{"formula": "tetragonal barium metatitanate", "case": "ruthenium-on-titanium substitution (RuTi)", "xc": "DD-RSH-CAM", "remark": "the perfect host is probably unstable at 0 K; this charge state isn't settled", "distance from the Ru atom to its nearest neighbour, O (charge 0) [Å]": 1.92, "displacement of the Ru atom from the lattice site (charge 0) [Å]": 0.13, "distance from the Ru atom to its nearest neighbour, O (charge -1) [Å]": 2.04, "displacement of the Ru atom from the lattice site (charge -1) [Å]": 0.13, "distance from the Ru atom to its nearest neighbour, O (charge -2) [Å]": 2.13, "displacement of the Ru atom from the lattice site (charge -2) [Å]": 0.14}